SbSc3Se2 [Immm, orthorhombic], at 0.5 GPa by AM05 -> density of states N(E) averaged over approximately EF ± 0.2 eV 0.511 states/eV per atom
WPd4 [R-3m] by EAM (force field) -> min. optical phonon freq. at Γ (imag. as negative) 39.60 cm^-1
CdZn5S4Se2 [P3m1], +4.5% shear strain between [0001] and [11-20] by DFT (PBEsol) (remark: without LO-TO splitting) -> top zone-centre optical mode 337 cm^-1
Ag-Au compound AgAu [Pmma, orthorhombic], at the lattice parameters of PdAu by r2SCAN meta-GGA -> density of states N(E) averaged over approximately EF ± 0.2 eV 0.235 states/eV per atom, ⟨vF⟩ 12.62 10⁵ m/s